formula & symmetry & theory & theoretical band gap [eV] \\
\hline
Y$_3$Sc$_2$AlN$_6$ & #156 & HSE & 1.03 \\